First-principles data

Compound, Space group, Functional, Result
Sc8GeSe4S3, R-3m, r²SCAN, ε2 at 3 eV excluding the intraband (Drude) term 4.7; ε2 at 5 eV excluding the intraband (Drude) term 7.9
PuCeLi2Se4, P2/m, r²SCAN, ΔE_hull 0.0 meV/atom; cohesive energy Ec 4.40 eV/atom; ρ_calc 5.93 g/cc
C7H4BrN3O2, P2_1/c, r2SCAN+rVV10 shifted to the HSE06 gap, n(589 nm) at 42° from the a axis 1.54; index of refraction along b at a wavelength of 589 nm 2.14; refractive index n for 589 nm light polarised at 28° to the c axis 2.72
SCBO, I4/mcm, r2SCAN shifted to the HSE06 gap, long-wavelength index of refraction 1.73; optical permittivity ε_opt 3.00; refractive index at 589 nm 1.76; long-wavelength birefringence 0.217; birefringence at a wavelength of 589 nm 0.249; Abbe number (νd) 30
CaNi2O5, Pmmn, r2SCAN+U, DOS effective mass md* of the conduction band 1.7 mₑ; Nc at room temperature 5.6e+19 cm^-3; CB1–CB2 separation within the CBM spin channel 0.07 eV; hole mass 1.8 mₑ; DOS effective mass m*_DOS (holes) 4.2 mₑ; effective density of states in the valence band at room temperature 2.1e+20 cm^-3
Bi4PtPdBa2, Amm2, r2SCAN+rVV10, number of electrons in occupied 5p states per Ba atom 6.0; centroid of the occupied Ba 5p PDOS (EF = 0) -14.10 eV; number of electrons in occupied 4d states per Pd atom 9.4; centroid of the occupied Pd 4d PDOS (EF = 0) -3.20 eV; number of electrons in occupied 5d states per Pt atom 9.2; centroid of the occupied Pt 5d PDOS (EF = 0) -3.30 eV
Al4NiTm, Cmcm, r²SCAN, ε′(633 nm) 0.94; imaginary dielectric function ε2(633 nm) 25
Rh4LaBa, F-43m, r²SCAN, ε′(633 nm) -11; imaginary dielectric function ε2(633 nm) 20
Sm5O10Se2Cl3, C2/m, r²SCAN, electron effective mass 1.80 mₑ
α-SnO, P4/nmm, r2SCAN+rVV10, ε2 at 0.5 eV excluding the intraband (Drude) term 0.00; ε2 at 0.75 eV excluding the intraband (Drude) term 0.00; ε2 at 1 eV excluding the intraband (Drude) term 0.00; ε2 at 1.25 eV excluding the intraband (Drude) term 0.00; ε2 at 1.5 eV excluding the intraband (Drude) term 0.00; ε2 at 2 eV excluding the intraband (Drude) term 0.00
La3SbN, P6_3/mmc, r2SCAN+rVV10, compression modulus 62 GPa
Rb2K3InBr6, C2/m, r2SCAN+rVV10, formation energy from the elements -1.76 eV/atom
NZP-type CsHf2P3O12, -, r²SCAN, DOS effective mass md* of the conduction band 3.7 mₑ; Nc at room temperature 1.8e+20 cm^-3; CB1–CB2 separation 0.00 eV; hole mass 7.7 mₑ; DOS effective mass m*_DOS (holes) 6.4 mₑ; effective density of states in the valence band at room temperature 4.1e+20 cm^-3
Ni(O2)F, C2221, r2SCAN+U, ε′(633 nm) 1.2; imaginary dielectric function ε2(633 nm) 1.1
Sr6PtAu5, Cmmm, r²SCAN, formation energy from the elements -0.77 eV/atom
NpCdTlCl6, P-31c, r2SCAN+rVV10, energy offset ΔE to the next same-spin valence band 0.00 eV; energy spacing ΔE between the α- and β-spin valence-band tops 1.90 eV
GaInAu2Sr, I-4m2, r²SCAN, number of electrons in occupied 5d states per Au atom 9.7; centroid of the occupied Au 5d PDOS (EF = 0) -4.89 eV; number of electrons in occupied 5s states per In atom 1.3; centroid of the occupied In 5s PDOS (EF = 0) -5.64 eV; number of electrons in occupied 5p states per In atom 2.3; centroid of the occupied In 5p PDOS (EF = 0) -3.35 eV
La2MgAl2, P4/mbm, r²SCAN, ε′(633 nm) -2.6; imaginary dielectric function ε2(633 nm) 20
PdMnBaAs2, I-4m2, r²SCAN, partial DOS of Ba 5d states at EF per eV and Ba atom 0.27; partial DOS of Mn 3d states at EF per eV and Mn atom 0.35; partial DOS of Pd 4d states at EF per eV and Pd atom 0.46; partial DOS of As 4s states at EF per eV and As atom 0.016; partial DOS of As 4p states at EF per eV and As atom 0.52
tritin tetroxide, P4_2/mbc, r²SCAN, dE_g/dP 4.8 meV/GPa; calculated dE_g/d ln V -0.31 eV; calculated derivative of the smallest direct gap with respect to ln V -0.95 eV; bulk modulus B 64.4 GPa
ScCoRh2C, P4/mmm, HSE, calculated band gap 0.00 eV
AcFe2I8, Cm, r2SCAN+U+rVV10, ΔE_hull 129 meV/atom; ρ_calc 4.75 g/cc; DFT+SOC formation energy -0.764 eV/atom
IrRh6Co, P4/mmm, r²SCAN, NN Rh–Rh separation 2.66 angstrom; Co–Rh nearest-neighbor distance 2.67 angstrom; Rh–Ir nearest-neighbor distance 2.68 angstrom
Pt5Sc, P-62m, r²SCAN, optical reflectivity R at 450 nm 53 %; optical reflectivity R at 550 nm 58 %; optical reflectivity R at 633 nm 65 %; optical reflectivity R at 650 nm 66 %